First-principles data

r2SCAN run on Li4Cr3NiO8 in C2/m finished: calculated band gap on the k-point mesh, which may exceed the true gap (0 if below 0.1 eV) = 0.00 eV
PBE+D3(BJ) run on Bi3SbS3Te3 in R3m, uniaxially strained by +1% along [1-100] finished: mean transverse strain ε_trans = -0.340 %
r2SCAN run on RbH2PO3Te in Cm, on the lattice of KH2PO3Te finished: conduction-band effective mass = 0.78 m0
PBEsol run on Zn5Sn in R32 finished: mean density of states in a window of roughly ±0.2 eV centred on E_F = 0.265 states/eV per atom
PBEsol run on Hf3ZrTi2N6 in C2/m finished: formation energy from the elements = -1.9 eV/atom
HSE06 run on NaLaHf2O6 in Fm-3m, at 12 GPa finished: calculated band-gap energy = 4.7 eV
PBEsol run on TaZn2 in Cmmm, uniaxially strained by +1.6% along [001] finished: longest Ta bond length in the first coordination shell = 2.843 Å, mean transverse strain ε_trans = -0.502 %
LDA run on VB in Fm-3m finished: mean density of states in a window of roughly ±0.2 eV centred on E_F = 0.259 states/eV per atom, mean carrier speed at the Fermi energy = 4.546 10⁵ m/s, Voigt–Reuss–Hill shear modulus = 164.1 GPa, E_VRH = 407.4 GPa, elastic stiffness coefficient c11 = 623.5 GPa, elastic stiffness coefficient c12 = 82.50 GPa
MACE-MPA-0 (machine-learned potential) run on niobium monoxide (NbO) in Pm-3m, ε_biax = -2% in the (001) plane (remark: without LO-TO splitting) finished: top zone-centre optical mode = 503 cm-1
rigid-ion Morse (force field) run on ordered Ge0.5Si0.5O2 in P21/c, ε_biax = -1.2% in the (010) plane finished: energy difference ΔE with respect to the unstrained lattice = 4.666 meV atom⁻¹, average in-plane stress (tensile positive) = -7.114 GPa
PBEsol run on h-ScN in P63/mmc, started as wurtzite finished: calculated band-gap energy = 0.3 eV; vs experimental value: ScN (Fm-3m): band gap = 0.9 eV
LDA run on Ga4SeS3 in P3m1, -2.4% biaxial strain in the (0001) plane, other dimensions held finished: energy difference ΔE with respect to the unstrained lattice = 12.98 meV atom⁻¹, average in-plane stress (tensile positive) = -3.966 GPa